Computed values

r²SCAN+U run on MnTi2O4 in I41/a, No. 88 (remark: the magnetic order is undecided) finished: max. atomic moment = 4.06 Bohr magnetons, saturation magnetisation μ_0M_s = 0.43 T, energy advantage of parallel spin alignment over the best alternative arrangement = -20 meV per magnetic atom
DFT (r2SCAN) run on pyrite-type RhO2 finished: max. atomic moment = 0.34 Bohr magnetons, saturation magnetisation μ_0M_s = 0.33 T, absolute spin polarisation at the Fermi level = 30 %, energy advantage of parallel spin alignment over the best alternative arrangement = 16 meV per magnetic atom